First-principles data

1. cubic Cu4O8Pd [F-43m]: MACE-MPA-0 (machine-learned potential) bulk modulus 118 GPa
2. Ni2Pt7, thin film exposing the (11-20) face, parent-cubic {211} orientation, thickness of about 7 Å, with replacement of the outermost platinum by gold: HSEsol (remark: doubtful) work function 5.16 eV
3. ZrSSe [Pmn21]: HSE06+D3 lattice constant a 3.722 Å, lattice constant b 6.431 Å, lattice constant c 12.52 Å, density 4.481 g/cm³, mean distance to the nearest neighbour 2.592 Å, mean spacing of the layers 6.262 Å
4. monoclinic Co4CuFePdPt5 [Pm]: PBEsol net moment 1.05 μB/atom
5. trigonal Cu2Fe2P4Zr3 [P-3m1], substitutional Hf on the Zr site (Hf_Zr) (next to 6 Cu and 6 P), substituted fraction x = 1/9: PBEsol+DMFT largest lasting moment of a d shell in the paramagnet 0.311 μB, largest instantaneous moment of a d shell 1.742 μB
6. orthorhombic S8TiV3 [Immm]: MACE-MPA-0 (machine-learned potential) volume 17.8 Å³/atom
7. rhombohedral Sb3Se8V [R-3m], 2D slab, 2 layers thick: v2-sregTM (remark: doubtful) density of states within about 0.2 eV of the Fermi level 0.327 states/eV per atom, spin polarisation near the Fermi level 16.97 %
8. Ti2Ru3Ga [P-3m1], (10-10) surface, 11.1 Å film: HSE06 (remark: doubtful: it includes the strain energy of another functional's geometry) surface energy 2.82 J/m2
9. tetragonal AlSiTa4 [P4/mcc], neutral Si vacancy (V_Si), 24 atoms per supercell, pure elements as reference: r2SCAN-L (remark: doubtful: it includes the strain energy of another functional's geometry) defect formation energy 3.11 eV
10. AsP [P21/m]: optB88-vdW calculated gap between filled and empty levels 0.000 eV
11. Fe2Ga3 [P-3m1], (0001) surface, 9.8 Å film: PBEsol density of states within about 0.2 eV of the Fermi level 0.828 states/eV per atom, spin polarisation near the Fermi level -52.04 %, largest spin moment on one atom 2.106 μB
12. trigonal ditantalum nitride (Ta2N) [P-31m], (10-11) surface, 10.0 Å slab: r2SCAN+SOC density of states within about 0.2 eV of the Fermi level 0.539 states/eV per atom
13. tetragonal Au3Cu2Ge [P4/mmm], (110) surface, 6.6 Å slab: r²SCAN surface energy 0.95 J/m2
14. L21 GaNi2Sc, (110) surface, 10.5 Å slab: PET-OMat-S (machine-learned potential) surface energy 1.29 J/m2
15. tetragonal Cu3Ni4Zn [I4/mmm], substitutional Ga on the Zn site (Ga_Zn), substituted fraction x = 1/4: BEEF-vdW (remark: doubtful: it includes the strain energy of another functional's geometry) substitution energy -0.81 eV
16. monoclinic Al2GaInMg2O8 [Cm]: r²SCAN median energy of the optical transitions 11.41 eV, energy of mixing from Mg2GaAl3O8 and Mg2GaIn3O8 in the R3m structure 46.27 meV/atom